- Ta3P5 (space group No. 63): PET-OMat-S (machine-learned potential) (remark: without LO-TO splitting) highest-frequency Γ mode without LO–TO splitting 446 cm^-1
- Zn2Rh3Mo (space group No. 123): PET-OMat-S (machine-learned potential) (remark: without LO-TO splitting) highest-frequency Γ mode without LO–TO splitting 234 cm^-1
- MgCd3SeTe3 (space group P3m1), +1.5% uniaxial strain along [11-20]: PET-MAD-S 1.6 (machine-learned potential) (remark: without LO-TO splitting) highest-frequency Γ mode without LO–TO splitting 269 cm^-1
- MgK2H3F (space group No. 71), P = 1.5 GPa: r²SCAN (remark: without LO-TO splitting) highest-frequency Γ mode without LO–TO splitting 1315 cm^-1